## LiFeAl2O6 (No. 12), (0 1 0) surface plane, 12.6 Å thin film
r2SCAN results
remark: not the ground state
largest atomic spin magnetic moment: 2.562 μ_B

## RbPS3 (No. 71), neutral antisite S on the P sublattice, 40-atom supercell
HSE06 results
mean radial displacement of the defect's first coordination shell (positive outward): 0.090 Å
largest host-atom relaxation distance: 0.369 Å

## Ag3TeS3 (No. 11)
PBEsol results
mean density of states in a window of roughly ±0.4 eV centred on EF: 0.242 states/eV per atom

## La2TiN2TeS (No. 107)
r2SCAN results
E_mix (ref. La2TiN2S2 and La2TiN2Te2, both I4/mmm): 7.616 meV per atom

## CaLaCo4Ge4 (No. 123)
r2SCAN results
lattice parameter along the a axis: 3.977 Å
c: 10.43 Å
density ρ: 7.099 g/cm^3
nearest-neighbor distance averaged over all atoms: 2.483 Å
shortest interatomic distance: 2.313 Å

## Ru2CoNi (No. 187)
PET-OMat-S (machine-learned potential) results
cell volume per atom: 12.4 Å^3/atom

## NaF3 (No. 166)
r2SCAN results
remark: doubtful
hole effective mass mh* harmonically averaged over directions: 4.855 m₀

## Cs2RbGaF6 (No. 225), Se substitutional on F, substituted fraction x = 1/18
LDA results
remark: doubtful: it includes the strain energy of another functional's geometry
substitutional energy: 6.08 eV